formula	symmetry	system	method	theoretical first bright exciton energy (based on the G0W0 gap) [eV]
K2Ga2O(BO3)2	P321	gap: G0W0	the Bethe-Salpeter equation (on r2SCAN's bands, from G0W0's gap)	6.25